Formula  Space group  System  Theory  Remark  Result
cubic Y2O3  Ia-3  N on O's site next to N on O's site, charge +2, spin 1, about C2 symmetry, nucleus: O with 4 Y at 2.17 to 2.36 Å, 4.66 Å from the atom with the most spin, mean of 2 alike  r2SCAN on HSE06 geometries  -  ¹⁷O quadrupole coupling constant -0.84 MHz; net unpaired spin inside the atomic Voronoi polyhedron 0.005 electrons
Sc at the coincidence interface of Cu(111) with bcc Ta(110)  -  area per solute 0.78 nm², surface cell ratio 14:10, relative rotation 10.2°, residual Ta strain 3.1% / -2.7%  RPBE  the same calculation in r2SCAN missed its lab check; an idealized interface, with no sites tried inside the Ta; the conductor would break within itself first  Rice-Wang change in work of separation per solute atom, solute on the Cu fracture surface (negative if embrittling) 0.14 eV
zinc-blende GaP  F-43m  O on P's site next to Zn on Ga's site, charge -1, spin 1/2, about Cs symmetry, nucleus: Ga with 4 P at 2.35 to 2.37 Å, 3.92 Å from the atom with the most spin, mean of 2 alike  hybrid DFT (HSE06)  this charge is never the stable one  net unpaired spin inside the atomic Voronoi polyhedron 0.027 electrons; l = 0 projected spin population in the atom's PAW sphere 0.009 electrons; p contribution to the site's PAW-sphere spin magnetisation 0.010 electrons; integrated d spin density inside the atomic PAW sphere 0.004 electrons
α-quartz SiO2  P3221  S on O's site next to Zr on Si's site, charge +3, C1 symmetry  HSE06 at r2SCAN's lattice  -  bond length r(S–O) in the defect centre 1.583 Å
MoOF4 adsorbed on O-precovered Mo(110) with 10.7 O atoms per nm²  -  in-plane cell area 1.12 nm²  r2SCAN+rVV10//rev-vdW-DF2  the same calculation in rev-vdW-DF2 missed its lab check on clean surfaces; the layer rearranges into a higher form than its reference, and a lower one may exist; an adsorbed state may be short-lived; the layer has a lower arrangement that the search missed  adsorption energy (negative values indicate binding) -2.13 eV
one Se atom on free-standing monolayer h-BN with a four-atom hole (one N and its three neighbours)  -  at the transition state for passing through  RPBE-D3(0) on r2SCAN+rVV10 geometries  bonds of the sheet break open; the top is no saddle, but the path's highest minimum  total m_spin 0.00 μB; magnitude of the strongest oppositely oriented atomic moment, PAW-sphere integration 0.35 μB; largest on-site moment in the PAW sphere, magnitude 0.46 μB
bare Ag(100) following oxygen adsorption, 3.0 × 10¹⁴ cm⁻² O added  -  removal of one surface atom as Ag(g), surface area of 1.33 nm² per cell  r2SCAN+rVV10  not checked against measurements; an upper bound  ΔE_removal at the most favorable site found, with any ligands drawn from the surface 3.76 eV
a-GeSe2  -  reaction Se-Se + H2 → Se-H + H-Se of one molecule with one Se-Se bond, at one 2.31 Å bond picked for a low transition state and for a low product, with the attacked Se bonded to 1 Se and 1 Ge, and the leaving Se to 1 Se and 1 Ge at an angle of 100° to the bond  r2SCAN on r2SCAN+rVV10 geometries  barely checked against measurements; a learned potential made the glass; other bonds change too; probably about 0.2 eV too low, to judge by coupled cluster on molecules; the highest of 2 saddles; a higher saddle may lie on the way  relative TS energy ΔETS (w.r.t. the gas-phase reactant and guest-free glass) 0.96 eV; barrier to reaction from the molecule's energetically most favourable state beside the bond 0.99 eV
gas-phase ion-pair formation e⁻ + ZrPh(OMe)3 → ZrPh(OMe)2⁺ (rearranged) + OCH3⁻ + e⁻  -  -  ωB97M-V//ωB97X-D3(BJ)  not checked against measurements  minimum energy thermochemically required for the reaction at 0 K 9.17 eV
amorphous indium gallium zinc oxide with an atomic ratio of In:Ga:Zn = 10:1:1  -  In atom (bonded to 6 O; 3.37 Å from the defect) at an O vacancy holding two H (charge 0; as two H on metals; the missing O was bonded to 3 In and 1 Ga; nearest metals Ga at 1.8 Å, In at 2.3 Å, In at 2.4 Å, In at 2.5 Å and In at 3.6 Å)  DFT (r2SCAN)  such values missed their lab check, which had only other elements; a learned potential made the glass; includes a lasting rearrangement of the glass  indium-115 quadrupolar coupling C_Q -428 MHz; quadrupolar asymmetry parameter ηQ 0.37
P diffusion along the coincidence interface of Ru(0001) with O-terminated α-quartz SiO2(0001)  -  commensurate 13:4 interface supercell, rotated 13.9°, SiO2 strained -0.9%/-0.9%  RPBE  the same calculation in r2SCAN missed its lab check; an idealized interface  sum of migration energy along [2-1-10] and any defect formation energy 2.59 eV; sum of migration energy along [01-10] and any defect formation energy 2.59 eV; change in diffusion activation energy from bulk to boundary (direction of lowest activation energy) -0.76 eV; effective boundary activation energy with segregation, Qgb + E_seg, minus the bulk activation energy (lowest-Q direction) -2.62 eV
interstitial H near the interface of monoclinic ZrO2(001) on amorphous SiO2  -  0.7 Å into the amorphous SiO2 from interface 1, bonded to 1 O at charge +1, bonded to 1 Si at charge -1  hybrid DFT (HSE06)  one site in one model  total spin moment in charge state -1 0.00 μB; length of the shortest bond formed by the H atom, with Si, charge state -1 1.522 Å; partial charge of the hydrogen atom from intrinsic atomic orbitals, charge state -1 -0.23 e